{"formula": "Bi2AlS4I", "sg": "No. 12", "case": "+2% biaxial strain in the (001) plane, other dimensions held", "xc": "LDA (VWN)", "computed band gap [eV]": 1.3}
{"formula": "rubidium magnesium phosphide RbMgP", "sg": "No. 129", "xc": "DFT (PBEsol)", "lowest optical phonon at the zone centre (negative if imaginary) [cm⁻¹]": 74.02, "mean electronic relative permittivity": 6.279, "long-wavelength refractive index (mean over directions)": 2.506}